Compound; Symmetry; Theory; Bulk modulus K [GPa]
kesterite Ag2ZnGeS4; -; r2SCAN+rVV10; 69
Sr3ZnTa2O9; P-3m1; r2SCAN; 162
CaLaFeTaO6; #7; r2SCAN; 157
Y2O2(O2); C2/m; r2SCAN+rVV10; 148
Y2BC2; #139; PBEsol; 123
La3Ni3Zn; Cmcm; r2SCAN; 70
LiLa5Si4ON10; P1; r2SCAN; 143
Ga2SiTe; #115; r2SCAN; 58